* elementary step Mo(N(CH3)2)4* → Mo(CH3NCH2)(N(CH3)2)3* + H* on the B-covered Mo(110) surface (24.0 B atoms nm⁻²), 1.75 nm² cell: RPBE//rev-vdW-DF2 (remark: the search may have missed a lower arrangement of the layer; the clean surface's value is doubtful; the clean surface's cell may differ in width) ΔΔE_TS (covered − clean, each vs. gas phase) 0.23 eV
* elementary step NH3* → NH2* + H* on Rh(111) precovered with 1.9 cyclopentadienyl groups per nm², 1.57 nm² cell: optB88-vdW//rev-vdW-DF2 (remark: the same calculation in rev-vdW-DF2 missed its lab check on clean surfaces' barriers; the clean surface's cell may differ in width) ΔΔE_TS (covered − clean, each vs. gas phase) 0.12 eV